DFT results

[SCAN] Pb2SO, atomically thin sheet (remark: doubtful: it includes the strain energy of another functional's geometry): mixing energy relative to isostructural PbO and PbS sheets = 313.6 meV/atom
[GGA-PBEsol] Pb4S3O, atomically thin sheet (remark: doubtful: it includes the strain energy of another functional's geometry): mixing energy relative to isostructural PbO and PbS sheets = 104.8 meV/atom